First-principles data

According to PBEsol, orthorhombic YLu₃S₃O₄ in Amm2 has a conduction-band effective mass of 0.31 m0.
According to r2SCAN+D3(BJ), a sheet of 2H-tin(IV) sulfide (number of layers: 2) has a conduction-band effective mass of 0.39 m0.
According to optB88-vdW, orthorhombic PbGe₂Si₅ in Fmm2 (remark: doubtful) has a conduction-band effective mass of 0.24 m0.
At the LDA level, trigonal Pb₂GeBr₆ in P-31m shows a conduction-band effective mass of 0.33 m0.
At the r2SCAN level, orthorhombic ordered Mg₀.₅Zn₀.₅Se in Cmmm shows a conduction-band effective mass of 0.18 m0.
According to rVV10, a sheet of ScOBr in Pmmn (1 layer) has a conduction-band effective mass of 1.14 m0.
At the rev-vdW-DF2 level, monoclinic Tl₄ZrSe₄ in C2/m (remark: doubtful) shows a conduction-band effective mass of 0.56 m0.
At the LDA level, orthorhombic Ga₂BN₂P in Imm2 shows a conduction-band effective mass of 0.35 m0.
At the r2SCAN level, monoclinic Sc₃Cu₃Se₄S₂ in Cm (remark: doubtful) shows a conduction-band effective mass of 0.76 m0.
At the PBEsol+D3(BJ) level, monoclinic Ga₆Te₂Se₃S in Cm shows a conduction-band effective mass of 0.21 m0.
At the r2SCAN+SOC level, monoclinic La₅YC₃Se₃ in Cm shows a conduction-band effective mass of 0.44 m0.
At the TASK level, monoclinic Ca₄GeTe₂S₃ in C2 (remark: doubtful) shows a conduction-band effective mass of 0.53 m0.